Simulation summary

Task: estimate the SCAN result for hexagonal MgPbSSe in P6̄m2, No. 187 (remark: doubtful: it includes the strain energy of another functional's geometry).
Answer: energy of formation -0.99 eV per atom

Task: estimate the PBEsol result for BaAg2GeSe4 in I-42m.
Answer: energy of formation -0.69 eV per atom

Q: What does r2SCAN give for tetragonal Ta₂CuPtPd₁₂ in I4/mmm, No. 139?
A: The energy of formation is -0.33 eV per atom.

Q: What does r2SCAN give for Li2CuSbS4 in Pc (remark: doubtful: it includes the strain energy of another functional's geometry)?
A: The energy of formation is -0.78 eV per atom.